DFT results

DFT (r2SCAN) gives cubic NiAgAl<sub>2</sub> (space group Fm-3m) a ρ<sub>calc</sub> of 6.623 g/cm³, an average distance from each atom to its closest neighbor of 2.619 Å, a cell parameter a of 6.047 Å and a mean distance between the silver site and the 8 closest atoms of 2.619 Å. DFT (r2SCAN) gives rhombohedral HfZrRh<sub>2</sub>As<sub>2</sub> (space group R3m) a ρ<sub>calc</sub> of 9.353 g/cm³, an average distance from each atom to its closest neighbor of 2.610 Å, a cell parameter a of 4.282 Å, a cell parameter along the c axis of 20.98 Å and a mean distance between the arsenic site and the 4 closest atoms of 2.622 Å. DFT (PBEsol) gives orthorhombic Ta<sub>3</sub>Mo (space group Immm) a ρ<sub>calc</sub> of 15.60 g/cm³, an average distance from each atom to its closest neighbor of 2.749 Å, a cell parameter a of 3.220 Å, a unit-cell edge length b of 4.597 Å, a cell parameter along the c axis of 9.187 Å and a mean distance between the tantalum site and the 8 closest atoms of 2.820 Å. DFT (r2SCAN) gives cubic Mo<sub>6</sub>CuAl (space group Pm-3) a ρ<sub>calc</sub> of 9.290 g/cm³, an average distance from each atom to its closest neighbor of 2.517 Å, a cell parameter a of 4.920 Å and a mean distance between the copper site and the 12 closest atoms of 2.755 Å. DFT (PBEsol) predicts that orthorhombic GaAl<sub>2</sub>As<sub>3</sub> (space group Imm2) has a ρ<sub>calc</sub> of 4.221 g/cm³, an average distance from each atom to its closest neighbor of 2.457 Å, a cell parameter a of 4.015 Å, a unit-cell edge length b of 12.04 Å, a cell parameter along the c axis of 5.671 Å and a mean distance between the arsenic site and the 4 closest atoms of 2.457 Å. DFT (r2SCAN) gives monoclinic Sr<sub>6</sub>Ag<sub>3</sub>AlSn<sub>2</sub> (space group C2) a ρ<sub>calc</sub> of 4.636 g/cm³, an average distance from each atom to its closest neighbor of 3.089 Å, a cell parameter a of 10.79 Å, a unit-cell edge length b of 12.32 Å, a cell parameter along the c axis of 6.581 Å and a β (conventional cell) of 114.3 degrees. DFT (r2SCAN) gives monoclinic La<sub>6</sub>N<sub>2</sub>O<sub>2</sub>SeS<sub>3</sub> (space group Cm) a ρ<sub>calc</sub> of 5.382 g/cm³, an average distance from each atom to its closest neighbor of 2.514 Å, a cell parameter a of 16.05 Å, a unit-cell edge length b of 4.102 Å, a cell parameter along the c axis of 10.10 Å and a β (conventional cell) of 97.68 degrees. hybrid DFT (HSE06) gives triclinic Sr<sub>2</sub>Al<sub>7</sub>GaS<sub>14</sub> (space group P1) a ρ<sub>calc</sub> of 2.494 g/cm³, an average distance from each atom to its closest neighbor of 2.292 Å, a cell parameter a of 6.819 Å, a unit-cell edge length b of 9.872 Å, a cell parameter along the c axis of 9.881 Å and a mean bond length at the Ga site for 4-fold coordination of 2.288 Å. DFT (r2SCAN) predicts that monoclinic TaSi<sub>4</sub>C<sub>3</sub>Ge<sub>2</sub> (space group Cm) has a ρ<sub>calc</sub> of 5.521 g/cm³, an average distance from each atom to its closest neighbor of 2.011 Å, a cell parameter a of 10.09 Å, a unit-cell edge length b of 3.064 Å, a cell parameter along the c axis of 9.852 Å and a β (conventional cell) of 110.5 degrees. DFT (PBEsol) predicts that tetragonal MgLi<sub>2</sub>SnTe<sub>4</sub> (space group I-4) has a ρ<sub>calc</sub> of 4.303 g/cm³, an average distance from each atom to its closest neighbor of 2.730 Å, a cell parameter a of 6.439 Å, a cell parameter along the c axis of 12.42 Å and a mean distance between the lithium site and the 4 closest atoms of 2.740 Å. DFT (r2SCAN) predicts that trigonal SrGe<sub>2</sub>Te<sub>3</sub> (space group P-3m1) has a ρ<sub>calc</sub> of 5.601 g/cm³, an average distance from each atom to its closest neighbor of 3.082 Å, a cell parameter a of 4.389 Å, a cell parameter along the c axis of 10.94 Å and a mean distance between the germanium site and the 6 closest atoms of 3.040 Å. DFT (r2SCAN) predicts that monoclinic Ra<sub>2</sub>SrWO<sub>6</sub> (space group C2/m) has a ρ<sub>calc</sub> of 8.300 g/cm³, an average distance from each atom to its closest neighbor of 2.163 Å, a cell parameter a of 10.63 Å, a unit-cell edge length b of 6.128 Å, a cell parameter along the c axis of 6.174 Å and a β (conventional cell) of 125.4 degrees. DFT (r2SCAN) gives rhombohedral Ti<sub>2</sub>GaB<sub>6</sub> (space group R-3m) a ρ<sub>calc</sub> of 4.872 g/cm³, an average distance from each atom to its closest neighbor of 1.953 Å, a cell parameter a of 5.205 Å, a cell parameter along the c axis of 10.04 Å and a mean distance between the titanium site and the 12 closest atoms of 2.410 Å. DFT (r2SCAN) gives trigonal BaAl<sub>2</sub>SiSn (space group P3m1) a ρ<sub>calc</sub> of 4.152 g/cm³, an average distance from each atom to its closest neighbor of 2.763 Å, a cell parameter a of 4.409 Å, a cell parameter along the c axis of 8.032 Å and a mean distance between the barium site and the 6 closest atoms of 3.415 Å. DFT (r2SCAN) gives orthorhombic W<sub>2</sub>CuRh (space group Pmm2) a ρ<sub>calc</sub> of 15.60 g/cm³, an average distance from each atom to its closest neighbor of 2.676 Å, a cell parameter a of 2.705 Å, a unit-cell edge length b of 4.378 Å, a cell parameter along the c axis of 4.801 Å and a mean distance between the copper site and the 12 closest atoms of 2.711 Å. DFT (r2SCAN) predicts that tetragonal In<sub>5</sub>NSb<sub>4</sub> (space group I-4) has a ρ<sub>calc</sub> of 5.956 g/cm³, an average distance from each atom to its closest neighbor of 2.510 Å, a cell parameter a of 9.801 Å, a cell parameter along the c axis of 6.241 Å and a mean distance between the nitrogen site and the 4 closest atoms of 2.209 Å. DFT (r2SCAN) gives tetragonal Hf<sub>4</sub>GaSi (space group I422) a ρ<sub>calc</sub> of 11.78 g/cm³, an average distance from each atom to its closest neighbor of 2.753 Å, a cell parameter a of 6.619 Å, a cell parameter along the c axis of 5.224 Å and a mean distance between the hafnium site and the 15 closest atoms of 3.198 Å. DFT (r2SCAN) predicts that Pb2GeSiS8 (space group C2/m) has a ρ<sub>calc</sub> of 4.822 g/cm³, an average distance from each atom to its closest neighbor of 2.363 Å, a cell parameter a of 12.46 Å, a unit-cell edge length b of 7.351 Å, a cell parameter along the c axis of 5.817 Å and a β (conventional cell) of 93.95 degrees. DFT (r2SCAN) gives vacancy-ordered double perovskite Rb<sub>2</sub>TiCl<sub>6</sub> (space group Fm-3m) a ρ<sub>calc</sub> of 2.861 g/cm³, an average distance from each atom to its closest neighbor of 2.615 Å, a cell parameter a of 10.01 Å and a mean distance between the titanium site and the 6 closest atoms of 2.351 Å. When it is measured, the density is 2.92 g/cm³ (298 K) and a = 9.94 Å (K2PtCl6 type (J1_1)). DFT (r2SCAN) predicts that tetragonal MgCrO<sub>4</sub> (space group I4<sub>1</sub>/amd) has a ρ<sub>calc</sub> of 3.451 g/cm³, an average distance from each atom to its closest neighbor of 1.724 Å, a cell parameter a of 6.638 Å, a cell parameter along the c axis of 6.129 Å and a mean distance between the magnesium site and the 8 closest atoms of 2.258 Å. hybrid DFT (HSE06) predicts that tetragonal Cs<sub>4</sub>Na<sub>4</sub>Po<sub>3</sub>Te (space group I4mm) has a ρ<sub>calc</sub> of 4.461 g/cm³, an average distance from each atom to its closest neighbor of 3.470 Å, a cell parameter a of 7.660 Å, a cell parameter along the c axis of 17.48 Å, a mean bond length at the Po site for 4-fold coordination of 3.248 Å and a mean bond length at the Te site for 4-fold coordination of 3.184 Å. DFT (r2SCAN) gives CsRhS2 (space group Immm) a ρ<sub>calc</sub> of 4.253 g/cm³, an average distance from each atom to its closest neighbor of 2.571 Å, a cell parameter a of 5.324 Å, a unit-cell edge length b of 7.138 Å, a cell parameter along the c axis of 12.32 Å and a mean bond length at the Rh site for 4-fold coordination of 2.270 Å. DFT (PBEsol) predicts that tetragonal K<sub>4</sub>IClBr<sub>2</sub> (space group I-4) has a ρ<sub>calc</sub> of 2.010 g/cm³, an average distance from each atom to its closest neighbor of 3.105 Å, a cell parameter a of 7.438 Å, a cell parameter along the c axis of 14.29 Å and a mean distance between the potassium site and the 4 closest atoms of 3.184 Å. DFT (r2SCAN) gives monoclinic In<sub>3</sub>P<sub>2</sub>Sb (space group Cm) a ρ<sub>calc</sub> of 5.093 g/cm³, an average distance from each atom to its closest neighbor of 2.602 Å, a cell parameter a of 18.86 Å, a unit-cell edge length b of 4.327 Å, a cell parameter along the c axis of 8.681 Å and a β (conventional cell) of 103.4 degrees.